Computed values

HfZrTaTe$_4$Se$_2$ (space group #8) / HSE06+D3(BJ) / computed bandgap 0.00 eV
CoNi$_3$Cu$_4$ (space group #35) / BEEF-vdW / near-Fermi-level density of states (DOS, window half-width ≈ 0.4 eV) 1.064 states/eV per atom / spin polarisation near the Fermi level -52.79 % / highest spin magnetic moment among all atomic sites 1.603 Bohr magnetons
Nb2C (space group Pnma), (010) surface, 6.1 Å film / r²SCAN+SOC / workfunction 3.40 eV
In$_7$GaSe$_8$ (space group #8), sheet, 1 ML / DFT-LDA (remark: doubtful) / E$_{vac}$ − E$_{VBM}$ 6.00 eV
Zr$_3$Ti$_3$Ta$_2$N$_2$ (space group #69) / HSE06 hybrid DFT / ΔE$_f$ -0.73 eV/atom
ScTiNi (space group #189) / DFT (PBEsol) / near-Fermi-level density of states (DOS, window half-width ≈ 0.2 eV) 0.738 states/eV per atom / modulus of rigidity (Hill average) 30.74 GPa / Young's modulus E in the Hill approximation 84.78 GPa / elastic tensor component C$_{11}$ 149.9 GPa / elastic tensor component C$_{12}$ 124.1 GPa / elastic tensor component C$_{13}$ 82.28 GPa
GaAl6P4As3 (space group Imm2), C substituting for P (site 2 of 2), 1 in 8 / DFT (PBEsol) / substitution energy 2.34 eV
FePt$_4$Ni$_3$ (100) surface (space group #139), t$_{film}$ = 3.8 Å / r2SCAN meta-GGA (remark: doubtful) / spin polarisation near the Fermi level -59.34 %